Simulation summary

1. WReS2Te2 [P-6m2, no. 187]: GGA-PBEsol (remark: doubtful: it includes the strain energy of another functional's geometry) E_form -0.29 eV atom⁻¹
2. FeCSe3 [R-3c, no. 167]: revTPSS (remark: doubtful: it includes the strain energy of another functional's geometry) E_form 0.35 eV atom⁻¹